Computed values

At the transition-state theory on r2SCAN+rVV10 level, MoO2Cl2 adsorbed on a full inhibitor layer of (dimethylamino)trimethylsilane (bound by SiMe3(NMe2) → SiC5H14N* + H*; 2.7 per nm²), less one molecule per cell, on pristine Si–Co–Si trilayer-terminated CoSi2(111) (lateral cell area 1.10 nm², under 10 Pa of gas) (remark: not checked against measurements; with estimated vibrations) shows a log₁₀ of the equilibrium fractional surface coverage of the undissociated molecule at 400 °C, reactions excluded of 0.0.